According to PBEsol, rhombohedral PbAlP (space group R3m) has a volume of 25 Å³/atom.
According to Tersoff (force field), monoclinic ordered Ge₀.₆₂₅Si₀.₃₇₅ (space group Cm) ((010) in-plane biaxial strain of -1%) has a volume of 21 Å³/atom.